Simulation summary

We ran PBEsol on rescaled r2SCAN geometries on H bound to the Si vacancy in MoSi2 (I4/mmm) (1 Mo and 4 Si around the hydrogen atom) (remark: not checked against measurements) and found that its binding energy of interstitial hydrogen to the vacancy excluding ZPE (positive for attraction) is 1.50 eV and its trapping energy of interstitial hydrogen at the vacancy (positive if trapping is favourable, including r2SCAN zero-point energy) is 1.57 eV.